First-principles data

Q: What does r²SCAN with HSE06 band edges give for Bi on Mg's site in MgAl2O4 spinel (Fd-3m) (remark: spin-orbit coupling matters here, and is left out; an unsure finite-size correction; the carriers may be the host's own; a charge may not be stable; the host's gap may be too narrow)?
A: The trap level Et − Ev (3+/2+) is 0.68 eV and the trap depth Ec − Et (3+/2+) is 6.50 eV.

Q: What does DFT-HSE06 give for interstitial P in MgZnSe2 (P-4m2) (an ordered alloy) (remark: a lower state may be missing; a charge may not be stable; the host's gap may be too narrow; this method missed its lab check)?
A: The trap level Et − Ev (+/0) is 1.54 eV, the trap depth Ec − Et (+/0) is 1.40 eV, the trap level Et − Ev (0/−) is 1.69 eV and the trap depth Ec − Et (0/−) is 1.25 eV.

Q: What does DFT-HSE06 give for the Br_O defect in YAG (Y3Al5O12) (Ia-3d, no. 230) (remark: an unsure finite-size correction; a lower state may be missing; the carriers may be the host's own; a charge may not be stable; the host's gap may be too narrow; this method missed its lab check)?
A: The trap level Et − Ev (5+/3+) is 0.36 eV and the trap depth Ec − Et (5+/3+) is 5.93 eV.

Q: What does DD-r²SCAN give for N on O's site in hexagonal La2O3 (P-3m1) (net spin 0 μB at charge +5 and 1 μB at charge +4) (remark: an unsure charge correction)?
A: The trap level Et − Ev (5+/4+) is 1.30 eV and the trap depth Ec − Et (5+/4+) is 4.73 eV.

Task: estimate the HISS result for the B_Si–Ga_Si pair in diamond cubic Si (overall spin moment 1 μB when the defect charge is -1, 0 μB when it is -2) (remark: the pair isn't bound at some charges; this method missed its lab check).
Answer: trap level Et − Ev (−/2−) 0.62 eV and trap depth Ec − Et (−/2−) 0.80 eV

Q: What does G0W0 from r²SCAN + r²SCAN relaxation energies give for the As_Mg defect in cubic MgZn7Se8 (F-43m, no. 216) (ordered alloy) (remark: the host's gap may be too narrow; not converged with the cell's size; not checked against measurements)?
A: The trap level Et − Ev (+/0) is 2.18 eV and the trap level Et − Ev (0/−) is 2.48 eV.

Task: estimate the DFT-HSE06 result for vanadium (V, which isn't a vacancy) on Li's site in ferroelectric LiTaO3 (R3c) (remark: less sure for a partly filled d or f shell; the host's gap is unsure; this method missed its lab check).
Answer: trap level Et − Ev (4+/3+) 1.86 eV, trap depth Ec − Et (4+/3+) 3.57 eV, trap level Et − Ev (3+/2+) 2.53 eV, trap depth Ec − Et (3+/2+) 2.90 eV, trap level Et − Ev (2+/+) 3.83 eV and trap depth Ec − Et (2+/+) 1.60 eV

Task: estimate the DFT-r2SCAN result for Rh_i in amorphous Ga2O3 (most stable site in each amorphous cell, cell-averaged) (remark: not checked against measurements; a learned potential made the glass; charge or spin leaves the guest in some cells).
Answer: trap level Et − Ev (+/0) 2.42 eV

Q: What does DFT-HSE06 give for the S_O–V_O pair in beta-Ga2O3 (O sites with 3 Ga ligands, mean bond length 1.91 Å, and 3 Ga ligands, mean bond length 1.87 Å, net spin moment 1 μB when the charge is +1 and 0 μB when it is 0, metastable geometry at charge +1) (remark: one charge is never the lowest (negative U))?
A: The trap level Et − Ev (+/0) is 1.96 eV and the trap depth Ec − Et (+/0) is 2.25 eV.

Task: estimate the r²SCAN with HSE06 band edges result for Ca on Ga's site in luzonite Ga3AlAs4 (P-43m) (an ordered alloy) (remark: this method missed its lab check).
Answer: trap level Et − Ev (0/−) 0.22 eV and trap depth Ec − Et (0/−) 1.45 eV

Q: What does DFT-HSE06 give for a-InGaZnO (In:Ga:Zn = 2:2:1) with one O atom replaced by N (at an O position whose bonds measured 1.86 and 1.92 Å to Ga and 2.17 Å to In before the defect was introduced) (remark: a learned potential made the glass; not checked against measurements, and a related check on crystals missed; one site in one model)?
A: The trap level Et − Ev (+/−) is 1.55 eV.

Task: estimate the DFT-r2SCAN result for an extra Ir atom in porous organosilicate glass (SiCOH) with two methyl groups to three Si (mean over cells' lowest sites) (remark: not checked against measurements; the glass is a bond-switching model).
Answer: trap level Et − Ev (+/0) 2.86 eV and trap level Et − Ev (0/−) 4.09 eV

Task: estimate the dielectric-dependent range-separated hybrid r²SCAN result for vanadium on Mo's site beside an adatom of H in free-standing monolayer 2H-MoSe2 (remark: the same atoms are lower as another defect; a charge is only barely stable; such values missed their lab check).
Answer: trap level Et − Ev (+/0) 0.11 eV, trap depth Ec − Et (+/0) 2.33 eV and Fermi-level position of the +1/0 charge-state transition, with the vacuum level as zero -5.88 eV

Q: What does DFT-HSE06 give for the Ti_Hf–Y_Hf pair in monoclinic HfO2 (ground-state structure at each charge state q) (remark: the pair may not be bound; not checked against measurements)?
A: The trap level Et − Ev (−/2−) is 4.06 eV, the d(ET − EV)/dp, -1/-2 level is 21 meV/GPa and the pressure coefficient of the (-1/-2) transition level relative to the conduction band, as depth below the CBM is -20 meV/GPa.

Task: estimate the DD-RSH-CAM result for the Ni_Al defect in tetragonal InAlP2 (P-4m2, no. 115) (remark: less sure for a partly filled d or f shell; this method missed its lab check).
Answer: trap level Et − Ev (0/−) 0.12 eV and trap depth Ec − Et (0/−) 2.25 eV

Q: What does HISS give for the Li_Ga–Zn_Ga pair in wurtzite GaN (overall spin moment 1 μB when the defect charge is -2, 0 μB when it is -3) (remark: the pair isn't bound at some charges; this method missed its lab check)?
A: The trap level Et − Ev (2−/3−) is 2.46 eV and the trap depth Ec − Et (2−/3−) is 1.60 eV.

Task: estimate the HISS result for the Mn_Al defect in α-Al2O3 (overall spin moment 3 μB when the defect charge is +1, 4 μB when it is 0) (remark: this method missed its lab check).
Answer: trap level Et − Ev (+/0) 2.87 eV and trap depth Ec − Et (+/0) 6.58 eV

Q: What does HISS give for the Al_Si–H_i pair in beta-Si3N4 (P63/m, no. 176) (overall spin moment 1 μB when the defect charge is -1, 0 μB when it is -2) (remark: one charge is never the lowest (negative U); it has rearranged away from the named sites; the pair isn't bound at some charges; this method missed its lab check)?
A: The trap level Et − Ev (−/2−) is 3.78 eV and the trap depth Ec − Et (−/2−) is 2.84 eV.

Task: estimate the DFT-r2SCAN result for the Si_C–N_i pair in 4H-SiC (ground-state structure at each charge state q) (remark: the pair may not be bound; its two charges lie on unlike sites or axes; not checked against measurements).
Answer: trap level Et − Ev (+/−) 1.88 eV, d(ET − EV)/dp, +1/-1 level 24 meV/GPa and pressure coefficient of the (+1/-1) transition level relative to the conduction band, as depth below the CBM -22 meV/GPa

Q: What does r²SCAN+rVV10 + SOC give for an adatom of Cl on the S face on free-standing monolayer WSSe (Janus 2H) (remark: such values missed their lab check)?
A: The trap level Et − Ev (+/0) is -0.05 eV, the trap depth Ec − Et (+/0) is 1.63 eV, the Fermi-level position of the +1/0 charge-state transition, with the vacuum level as zero is -5.48 eV, the trap level Et − Ev (0/−) is 0.92 eV, the trap depth Ec − Et (0/−) is 0.66 eV and the Fermi-level position of the 0/-1 charge-state transition, with the vacuum level as zero is -4.50 eV.

Q: What does DFT-HSE06 give for the P_Ge–P_Ge pair in diamond-cubic Ge (Fd-3m, no. 227) (overall spin moment 1 μB when the defect charge is +1, 0 μB when it is 0) (remark: the pair isn't bound at some charges)?
A: The trap level Et − Ev (+/0) is 0.35 eV and the trap depth Ec − Et (+/0) is 0.44 eV.

Task: estimate the DFT-HSE06 result for the Au_i defect in zinc-blende ZnS (remark: a lower state may be missing; spin-orbit coupling matters here, and is left out; less sure for a partly filled d or f shell; a charge may not be stable; the host's gap may be too narrow; this method missed its lab check).
Answer: trap level Et − Ev (+/0) 3.02 eV, trap depth Ec − Et (+/0) 0.35 eV, trap level Et − Ev (0/−) 3.08 eV and trap depth Ec − Et (0/−) 0.30 eV

Task: estimate the DD-r²SCAN result for the N_O defect in anatase TiO2 (overall spin moment 1 μB when the defect charge is 0, 0 μB when it is -1) (remark: one charge is never the lowest (negative U)).
Answer: trap level Et − Ev (0/−) 1.92 eV and trap depth Ec − Et (0/−) 2.05 eV
When TiO2 (phase not stated) is measured, the defect level above the valence band is 700 meV (for N, acceptor, N 2p states) and the defect level above the valence band is 750 meV (for N, acceptor, N 2p states).

Q: What does DD-RSH-CAM give for the Ba_B defect in cubic BAs (remark: not converged with the cell's size; this method missed its lab check)?
A: The trap level Et − Ev (+/0) is 0.40 eV and the trap depth Ec − Et (+/0) is 1.39 eV.

Q: What does DD-RSH-CAM give for the Ir_Zn defect in orthorhombic MgZnO2 (Pmc21, no. 26) (ordered alloy) (remark: spin-orbit coupling matters here, and is left out; less sure for a partly filled d or f shell; the host's gap may be too wide)?
A: The trap level Et − Ev (0/−) is 5.51 eV and the trap depth Ec − Et (0/−) is 0.22 eV.

Task: estimate the HISS result for the Ag_Ga defect in CuAu-I ordered InGaAs2 (P-4m2, no. 115) (overall spin moment 0 μB when the defect charge is 0, 1 μB when it is -1) (remark: the spin is unsure; this method missed its lab check).
Answer: trap level Et − Ev (0/−) 0.19 eV and trap depth Ec − Et (0/−) 0.76 eV

Q: What does DFT-r2SCAN give for the V_Cd defect in cubic CdTe (overall spin moment 1 μB when the defect charge is -1, 0 μB when it is -2) (remark: one charge is never the lowest (negative U); this method missed its lab check)?
A: The trap level Et − Ev (−/2−) is 0.32 eV and the trap depth Ec − Et (−/2−) is 0.85 eV.

Q: What does dielectric-dependent range-separated hybrid r²SCAN give for an adatom of Au on free-standing monolayer WSe2 (2H) under 2% biaxial tension (remark: such values missed their lab check)?
A: The trap level Et − Ev (+/0) is 0.47 eV, the trap depth Ec − Et (+/0) is 1.82 eV, the Fermi-level position of the +1/0 charge-state transition, with the vacuum level as zero is -5.38 eV, the trap level Et − Ev (0/−) is 1.94 eV, the trap depth Ec − Et (0/−) is 0.35 eV and the Fermi-level position of the 0/-1 charge-state transition, with the vacuum level as zero is -3.91 eV.

Task: estimate the DFT-HSE06 result for Si on Ga's site next to Te on P's site in zinc-blende GaP (F-43m) (in its lowest form at each charge) (remark: the pair may not be bound; not checked against measurements).
Answer: trap level Et − Ev (2+/0) 1.48 eV, d(ET − EV)/dp, +2/0 level -8 meV/GPa and pressure coefficient of the (+2/0) transition level relative to the conduction band, as depth below the CBM -12 meV/GPa

Task: estimate the DFT-HSE06 result for the Sb_Ga defect in cubic GaSb (overall spin moment 0 μB when the defect charge is +2, 1 μB when it is +1).
Answer: trap level Et − Ev (2+/+) 0.37 eV and trap depth Ec − Et (2+/+) 0.40 eV

Q: What does DD-RSH-CAM give for Rh on Hf's site in HfZrO4 (Cmmm) (remark: less sure for a partly filled d or f shell)?
A: The trap level Et − Ev (0/−) is 2.19 eV, the trap depth Ec − Et (0/−) is 4.33 eV, the trap level Et − Ev (−/2−) is 4.36 eV, the trap depth Ec − Et (−/2−) is 2.16 eV, the trap level Et − Ev (2−/3−) is 4.95 eV and the trap depth Ec − Et (2−/3−) is 1.57 eV.

Q: What does G0W0 from r²SCAN + r²SCAN relaxation energies give for the Ni_i defect in C-type Y2O3 (remark: a lower state may be missing; less sure for a partly filled d or f shell; an unsure finite-size correction; the carriers may be the host's own; a charge may not be stable; the host's gap may be too narrow; not converged with the cell's size; not checked against measurements)?
A: The trap level Et − Ev (4+/3+) is 0.49 eV.